According to transition-state theory on r2SCAN+rVV10, the reaction Si-H + HCl → Si-Cl + H2 of one molecule with one Si-H bond in amorphous hydrogenated silicon carbide (a-SiC:H) containing 42 at.% hydrogen (Si40C44H60 model) (for one representative 1.48 Å bond, attacked Si with Si–H 1.48 Å and Si–C 1.92, 1.93 and 2.03 Å, leaving H bonded to 1 Si) (remark: not checked against measurements; the glass is a bond-switching model; may be several orders of magnitude too high; no tunnelling or back reaction) has a base-10 logarithm of the unimolecular rate constant in s⁻¹ for reaction of the pre-reactive complex at 25 °C of -11.9 and a log10 of the rate in s⁻¹, normalized per bond, at the equilibrium gas loading for 1 bar and 25 °C of -24.2.
At the DD-PBE0 on HSE06 geometries level, a Fe substitutional on Si in orthorhombic disilicon dinitride oxide (space group Cmc21) (charge -1, spin 5/2, about C1 symmetry, nucleus: N with 2 Si at 1.67 to 1.68 Å and 1 Fe at 1.89 Å, 1.89 Å from the atom with the most spin) (remark: the sign means little, as η is near 1) shows a quadrupolar coupling constant CQ for nitrogen-14 of -1.18 MHz.
According to r2SCAN-D4//rev-vdW-DF2, solid Hf(C8H11)2Cl2 (C8H11 has SMILES Cc1c[c-](C)cc1C) (hypothetical molecular crystal, C2/c, primitive cell containing 2 f.u., structure prototype: the Zr analog) (remark: the same calculation in rev-vdW-DF2 missed its lab check on differences between like compounds) has an E_sub (no ZPE or thermal corrections) of 117.0 kJ mol⁻¹, an approximate solid-to-gas enthalpy change at 298 K (static energy change − 2RT) of 112.0 kJ mol⁻¹ and a ΔE_disp (D4 part of the static sublimation energy) of 71.2 kJ mol⁻¹.
According to RPBE//rev-vdW-DF2, CH3C(CH2)(CH3)NH2 on Cu(111) (remark: the same calculation in rev-vdW-DF2 missed its lab check) has a formation energy E_f with respect to gaseous CH4, NH3 and H2 of 4.54 eV.
According to harmonic transition-state theory on optB88-vdW//rev-vdW-DF2, the reaction Ru(C2H5)Cl3* + H* → RuCl3* + C2H6* on Al-terminated RuAl(100) (remark: the same calculation in rev-vdW-DF2 missed its lab check on barriers; a lower minimum lies just before the saddle) has a log10 of the site-normalized forward rate constant in s⁻¹ at unit coverages, 200 °C of 6.6, a log10 of the site-normalized forward rate constant in s⁻¹ at unit coverages, 300 °C of 7.9 and a log10 of the site-normalized forward rate constant in s⁻¹ at unit coverages, 400 °C of 8.8.
At the r2SCAN-D4//ωB97X-D3(BJ) level, the gas-phase dissociation MgF2 → MgF + F (remark: not checked against measurements) shows a 0 K bond dissociation energy of 5.86 eV.
At the ωB97M-V//ωB97X-D3(BJ) level, the gas-phase dissociation AsMe2(NCO)⁺ → AsMe2⁺ + NCO (remark: not checked against measurements) shows a ΔE of dissociation at 0 K of 2.64 eV.
According to DD-RSH-CAM, F on As's site in cubic BAs (space group F-43m) has a nearest-neighbour F–B distance, charge state +1 of 1.41 Å, a F displacement from the ideal lattice site, charge state +1 of 0.66 Å, a nearest-neighbour F–B distance, charge state 0 of 1.38 Å, a F displacement from the ideal lattice site, charge state 0 of 0.74 Å, a nearest-neighbour F–B distance, charge state -1 of 1.37 Å and a F displacement from the ideal lattice site, charge state -1 of 0.75 Å.
According to r2SCAN+rVV10, polar orthorhombic (Pca21) ZrO2 with Sc on 6.25% of the cation sites and compensating vacancies on 1.56% of the O sites ((111) film at +2% biaxial strain, one quasi-random Zr30Sc2O63 cell, uniform polarization reversal through the tetragonal structure) (remark: not checked against measurements) has a polarization switching barrier of 24.5 meV per formula unit, an energy of the switched state relative to the initial state, with the dopant sites unchanged of 7.5 meV per formula unit, a Ps = ΔP/2 along the c axis of 43.7 μC/cm2 and a Ps (⊥ film plane) of 24.8 μC/cm2.
At the rev-vdW-DF2 level, cyclo[C(CH2CH3)(SiH)CHCHCHCH] adsorbed on δ-phase Ni2Si(100) with Ni termination (axes b < a < c) (remark: this method missed its lab check) shows a formation energy E_f with respect to gaseous CH4, SiH4 and H2 of 4.52 eV.
At the PBEsol + spin-orbit coupling + Landauer transport level, the bcc W(110) / D513 Ni2Al3(11-20) junction (stacking from bottom to top, 9:2 coincidence cell, strain ≤ 1.6%, close-packed rows rotated by 12° from one crystal to the next) (remark: the same calculation in r2SCAN missed its lab check on sharp joins of pure metals; an idealized interface) shows an area-normalized resistance of 3.22 fΩ m², an average electron reflection coefficient, incident from the bottom W of 70.3 %, a mean R for electrons entering the interface from the upper Ni2Al3 of 65.0 % and a ballistic Landauer conductance per unit area of 0.2098 ×10¹⁵ S/m².
At the CCSD(T)//PBE0-D3(BJ) level, the gas-phase reaction P(NMe2)2 → P(NMe2) + NMe2 (remark: not checked against measurements) shows a bond strength as the dissociation enthalpy at T = 298 K of 262.3 kJ mol⁻¹.